Simulation summary

- Rh overlayer on Ru/Ir(111) (+2% applied strain, 50 °C): RPBE harmonic vibrations CO–metal stretching vibration frequency in the atop geometry 476 cm^-1
- Pd/Pt(111) at +2% strain, 240 °C: RPBE harmonic vibrations CO–metal stretching vibration frequency in the atop geometry 444 cm^-1, C–O stretching wavenumber of CO adsorbed at a top site 2054 cm^-1
- Pt3Au/Re/Ru(0001) at +1.5% strain, 120 °C: RPBE harmonic vibrations CO–metal stretching vibration frequency in the atop geometry 443 cm^-1, C–O stretching wavenumber of CO adsorbed at a top site 2055 cm^-1
- Pt/Re/Os(0001) at −0.6% strain, 170 °C: RPBE harmonic vibrations CO–metal stretching vibration frequency in the atop geometry 448 cm^-1, C–O stretching wavenumber of CO adsorbed at a top site 2064 cm^-1
- Ag3Pd on Ag(111) at 40 °C: RPBE harmonic vibrations CO–metal stretching vibration frequency in the atop geometry 404 cm^-1
- Pt3Sn on Re/Pd(111) at 50 °C and +2% strain: RPBE harmonic vibrations CO–metal stretching vibration frequency in the atop geometry 444 cm^-1, C–O stretching wavenumber of CO adsorbed at a top site 2052 cm^-1
- Pt3Pd/Ir(111) at +0.8% strain, 90 °C: RPBE harmonic vibrations CO–metal stretching vibration frequency in the atop geometry 474 cm^-1
- Pd3Pt/Rh(111) under −1.7% strain at 50 °C: RPBE harmonic vibrations CO–metal stretching vibration frequency in the atop geometry 479 cm^-1